harmonic transition-state theory on optB88-vdW//rev-vdW-DF2 run on the reaction SiH3CH3* → SiH2CH3* + H* on Si-terminated Mo3Si(110) precovered with 5.9 I per nm², 1.35 nm² cell (remark: the same calculation in rev-vdW-DF2 missed its lab check on clean surfaces' barriers; the layer rearranges into a higher form than its reference, and a lower one may exist; getting through the layer probably has a higher barrier) finished: 200 °C forward rate constant, log10(k/s⁻¹) = 4.0, 300 °C forward rate constant, log10(k/s⁻¹) = 5.1, 400 °C forward rate constant, log10(k/s⁻¹) = 5.9, lg(k_rev/s⁻¹) at 300 °C, site-normalised, unit coverages = 11.6, base-10 logarithm of the reaction probability per incident gas molecule at 300 °C, if not blocked by the layer = -7.2
optB88-vdW on rev-vdW-DF2 geometries run on pristine Ta(110), ordered monolayer of the carboxylic acid C7H5F9O2 (R-COOH → RCOO* + ½ H2, R = 1H,1H,2H,2H-perfluorohexyl) (remark: this kind of calculation missed its lab check; at one density or more, a carboxylate has bent over, and binds through its carbon too) finished: most stable coverage by energy per molecule (among 2.61, 3.26 and 3.72) = 3.26 molecules/nm²
HSE06-D3(BJ)//r2SCAN+rVV10 run on bare α-Al2O3(0001), reaction AlCl3(py)* + pyridine(g) → AlCl3(py)2* (py = pyridine) at a top Al atom (originally bonded to 3 O), 1.37 nm² cell (remark: not checked against measurements; a state may be metastable; crowded by its periodic images) finished: reaction energy of the ligand uptake step = -0.82 eV
ωB97M-V/C-PCM//B3LYP-D4 run on Si–H hydrolysis of SiH3-H (aqueous, NH3-assisted), 3 additional explicit water molecules, 1 M etchant, associative pathway, not the lowest path found (remark: this method missed its lab check) finished: effective activation Gibbs energy at 25 °C (maximum rise above the lowest preceding minimum, reactants included) = 95.5 kJ mol⁻¹
r²SCAN run on amorphous InZnO_x (In/Zn = 1/2), In atom (bonded to 5 O; to 4 O without the defect; 2.99 Å from the defect) at an O vacancy (charge 0; the missing O was bonded to 1 In and 3 Zn; nearest metals Zn at 1.7 Å, Zn at 1.8 Å, In at 2.2 Å, Zn at 2.7 Å and In at 3.0 Å) (remark: such values missed their lab check, which had only other elements; a learned potential made the glass; it may ionize in a larger cell; includes a lasting rearrangement of the glass) finished: ¹¹⁵In nuclear quadrupole coupling constant (C_Q) = -286 MHz, quadrupole asymmetry parameter η = 0.49
LAK on r2SCAN geometries run on non-crystalline In–Ga–Zn oxide with [In]:[Ga]:[Zn] = 2:1:3, O atom (bonded to 1 In, 1 Ga and 1 Zn; 3.34 Å from the defect) at an O vacancy (charge 0; the missing O was bonded to 1 In and 2 Zn; nearest metals Zn at 1.2 Å, In at 1.8 Å, Zn at 2.5 Å, Zn at 3.3 Å and Zn at 3.3 Å) (remark: such values missed their lab check; a learned potential made the glass) finished: nuclear quadrupole coupling constant C_Q of ¹⁷O = 4.21 MHz
HSE06 on r2SCAN geometries run on GaSb (F-43m), C on Sb's site at the Sb core of the 30° Shockley partial, Burgers vector 1/6⟨112⟩, line along ⟨110⟩, glide plane (111), core structure: glide set, with its core atoms paired along the line, one defect per 17.3 Å of line (remark: not checked against measurements; an electronic state is unsure) finished: stable q (core site, EF − EV = Eg/2) = -1 e, most stable charge state in the bulk with the Fermi level at mid-gap = -1 e
RPBE//r2SCAN+rVV10 run on α-cristobalite SiO2(101) slab with 4.9 single Si–OH groups per square nanometer of surface, reaction O-Ta(NMe2)4* + H2O2 → O-Ta(NMe2)3(OOH)* + HNMe2 (co-reactant's ligand exchange; following O-H* + Ta(NMe2)5 → O-Ta(NMe2)4* + HNMe2; the grafted Ta is bonded to one O of the surface), A_cell = 1.63 nm² (remark: not checked against measurements) finished: energy of adsorption of the unreacted species (exothermic taken as negative) = -0.21 eV, reaction energy from separated reactants to separated products = -0.88 eV, reaction energy ΔE at the best site sampled, with reactants and products at infinite separation = -1.17 eV, ΔE_rxn from separated reactants to products still adsorbed on the surface = -1.04 eV, desorption energy of the gaseous byproduct = 0.16 eV
r2SCAN+rVV10 run on Hf0.5Zr0.5O2 (polar orthorhombic, No. 29) doped with Al on 3.12% of cation sites and H on 1.56% of anion sites, zero external stress, one Zr16Hf15AlO63H SQS supercell, one domain, index 1 for the long axis and 3 for the polar axis, pointing along P relative to fluorite (remark: not checked against measurements) finished: d33 = -2.8 pm/V, d31 = -2.6 pm/V, d32 = -2.3 pm/V, d15 = -2.8 pm/V, d24 = 7.5 pm/V, effective thin-film piezoelectric constant d33,f, clamped in plane, along c = -4.34 pm/V
transition-state theory on r2SCAN+rVV10 run on TiSi2O6 (amorphous), reaction Si-O + NH3 → Si-NH2 + H-O of one molecule with one Si-O bond, at a 1.6 Å scissile bond chosen as representative, where the attacked silicon has 4 O ligands and the leaving oxygen binds 1 Si and 2 Ti at 100° and 151° to the bond (remark: not checked against measurements; a learned potential made the glass; other bonds change too; the search is unsure in glasses with a metal; the attacked bond doesn't fully break; includes a lasting rearrangement of the glass; no tunnelling or back reaction) finished: log10(r/s⁻¹) for the per-bond rate r at 400 °C and an equilibrium gas pressure of 1 bar = -8.1, log10(r/s⁻¹) for the per-bond rate r at 900 °C and an equilibrium gas pressure of 1 bar = -2.6
HSE06 on r2SCAN geometries run on amorphous In-Ga-Zn oxide (In:Ga:Zn = 1:1:2), In atom (bonded to 6 O; 3.72 Å from the defect) at an O vacancy holding one H (charge -1; as H on metal; the missing O was bonded to 1 In and 3 Zn; nearest metals Zn at 1.7 Å, In at 1.8 Å, Zn at 2.2 Å, Zn at 2.5 Å and Zn at 3.5 Å) (remark: such values missed their lab check, which had only other elements; a learned potential made the glass; it may ionize in a larger cell; metals trap two of the electrons, and in HSE06 such forms are almost never as stable as charge +1) finished: ¹¹⁵In nuclear quadrupole coupling constant (C_Q) = -343 MHz
ωB97M-V/SMD//B3LYP-D4 run on second transition state in the aqueous cleavage of the Ta-O bond of TaO(OH)2-OTaO(OH)2 (a cluster model of Ta2O5) by HO2⁻ (keeping its O-O bond), 3 further explicit waters, etchant at 1 mol/L, a path on which the metal first binds the new group; at this point: H transfer finished: Wiberg bond order between the central Ta and the leaving O = 0.75